Calculated properties

tetragonal W8AlC3 (P422); r2SCAN meta-GGA (remark: doubtful: the cell and its end members may not have kept one structure); W2Al–W2C mixing energy (I4/mcm endmembers as reference) 76.98 meV atom⁻¹
elpasolite Cs2KCuF6; DFT (PBEsol); V/N 17.7 Å³ per atom